DFT results

With rev-vdW-DF2, we obtain for CH3CHOH adsorbed on Ir(111) precovered with 7.8 CO per nm² (1.03 nm² cell) (remark: the layer rearranges into a higher form than its reference, and a lower one may exist) a net adsorbate charge (Bader partitioning of the electron density) of -0.02 e, a ΔΦ_ads of -0.47 eV and a highest unscaled harmonic adsorbate frequency ω_max of 3541 cm⁻¹.
Calculations on CCCHC(C)O* on Al/Cu-terminated η2-CuAl(001), Miller indices in the b < c < a setting with rev-vdW-DF2 (remark: the surface itself rearranges) yield a net adsorbate charge (Bader partitioning of the electron density) of -3.29 e, a work-function difference between the surface with and without the adsorbate, one adsorbate per 1.23 nm² of 0.35 eV and a highest unscaled harmonic adsorbate frequency ω_max of 3044 cm⁻¹.
Calculations on EtOH adsorbed on bare InAs(110) (coverage 0.64 per nm², intact) with r2SCAN+rVV10 yield a Bader net charge on the adsorbed molecule or its fragments of 0.00 e and a VL shift upon adsorption of -0.43 eV.
With rev-vdW-DF2, we obtain for CH₂CH₂I on O-precovered Mo(110) (10.7 O/nm²) (1.12 nm² cell) (remark: the layer rearranges into a higher form than its reference, and a lower one may exist; the layer has a lower arrangement that the search missed) a net adsorbate charge (Bader partitioning of the electron density) of -0.14 e, a ΔΦ_ads of -0.82 eV and a highest unscaled harmonic adsorbate frequency ω_max of 3050 cm⁻¹.
With rev-vdW-DF2, we obtain for Ni(tmeda)(C2H5)Cl adsorbed on Al-terminated NiAl(100) (tmeda: tetramethylethylenediamine) (remark: a bond is so stretched that an adsorbate may be little more than its pieces; a pose with a barely broken bond is lower; some starts fell apart, so it may be short-lived) a net adsorbate charge (Bader partitioning of the electron density) of -1.34 e, a work-function difference between the surface with and without the adsorbate, one adsorbate per 1.49 nm² of -1.16 eV and a highest unscaled harmonic adsorbate frequency ω_max of 3094 cm⁻¹.
Calculations on Ni-terminated δ-Ni₂Si(100) (axes b < a < c) precovered with 13.4 Si per nm² with adsorbed atomic I (1.05 nm² cell) with rev-vdW-DF2 (remark: the surface itself rearranges) yield a net adsorbate charge (Bader partitioning of the electron density) of -0.47 e, a ΔΦ_ads of -0.05 eV and a highest unscaled harmonic adsorbate frequency ω_max of 138 cm⁻¹.
Calculations on O₂ on the GaN(0001) surface with three Cl atoms per four top-layer Ga (coverage 0.95 per nm², intact) with r2SCAN+rVV10 (remark: the slab has an unscreened polarization field) yield a Bader net charge on the adsorbed molecule or its fragments of -0.01 e, a VL shift upon adsorption of -0.01 eV and an absolute Hirshfeld spin moment of the adsorbate of 1.99 Bohr magnetons.
With rev-vdW-DF2, we obtain for AlH(N(CH3)3) adsorbed on Al/Cu-terminated θ-CuAl2(101) a net adsorbate charge (Bader partitioning of the electron density) of 0.33 e, a work-function difference between the surface with and without the adsorbate, one adsorbate per 1.41 nm² of -1.25 eV and a highest unscaled harmonic adsorbate frequency ω_max of 3041 cm⁻¹.